Q: What does r2SCAN give for the (110) surface of Co3GaAl2 in P4/mmm (6.0 Å film) (remark: doubtful: it includes the strain energy of another functional's geometry)?
A: The surface energy per unit area is 2.20 J/m².

Task: estimate the PBEsol result for the (100) facet of B₂CLaPt₂ in I4/mmm, #139 (5.8 Å thin film).
Answer: surface energy per unit area 1.97 J/m²

Q: What does LDA give for B_N in marcasite-type N₂Ru (site fraction 1/16)?
A: The average DOS within approximately ±0.4 eV of the Fermi level is 0.462 states/eV per atom.

Task: estimate the MS1 result for Ba₇S₁₄Tl₁₃Zn in R3, #146.
Answer: theoretical max. energy gap near E_F 0.830 eV and theoretical gap between the highest occupied and lowest unoccupied levels 0.422 eV

Q: What does PBEsol give for Fe_Mg (4-fold site) in majindeite (Mg₂Mo₃O₈) (site fraction 1/4) (remark: doubtful: this method may have relaxed the cell to another structure than the given one)?
A: The substitutional energy is 3.68 eV.

Q: What does v2-sregTM give for the (10-10) facet of IrRu₂ in P-3m1, #164 (4.7 Å thin film) (remark: doubtful)?
A: The average DOS within approximately ±0.2 eV of the Fermi level is 1.324 states/eV per atom.

Task: estimate the r²SCAN+rVV10 result for Zn substituting for In in In2CuMnS4 in I-42m (1 in 8) (remark: doubtful: the cells may differ in a second way, such as a distortion that only some of them made, so their differences needn't come from the stated change).
Answer: substitutional energy -1.50 eV

Q: What does r2SCAN give for F₉MnTi₂ in P-3m1, #164?
A: The maximum site-projected spin moment is 4.390 μB.

Task: estimate the r2SCAN result for the (100) facet of SSe₂Te₂Zn₅ in I-4m2, #119 (8.2 Å thin film).
Answer: EA 3.45 eV

Q: What does r2SCAN give for Cd_Ag in AgCRuY₂ in P4/mmm, #123 (site fraction 1/6)?
A: The substitutional energy is -0.24 eV.

Q: What does PET-MAD-S 1.6 (machine-learned potential) give for As₅GaIn₄ in I-4, #82?
A: The frequency of the lowest Γ-point optical mode (negative values denote imaginary frequencies) is 65.02 cm⁻¹.

Q: What does PBEsol give for a (010) film of Mn2Ag2AlS6 (about 10 Å thick (on the ordered crystal's own axes))?
A: The unit-cell parameter a is 5.818 Å, the unit-cell parameter b is 7.541 Å, the average distance from each atom to its closest neighbor is 2.285 Å and the thickness between the outermost atoms is 8.662 Å.